Simulation summary

[LDA] HfNbC2 (P4/mmm), (110) surface, 9.1 Å film: density of states within about 0.2 eV of the Fermi energy = 0.238 states/eV per atom
[RPBE] AuCuSn2 (P-3m1), (11-20) surface, 6.3 Å film: density of states within about 0.2 eV of the Fermi energy = 0.616 states/eV per atom
[r2SCAN] CuTe (Fm-3m): density of states within about 0.2 eV of the Fermi energy = 0.461 states/eV per atom, average Fermi velocity = 9.997 10⁵ m/s
[PBEsol] cubic zirconium monogermanide (ZrGe) (Fm-3m, cubic), (001) facet, 21.6 Å thick layer: density of states within about 0.2 eV of the Fermi energy = 0.207 states/eV per atom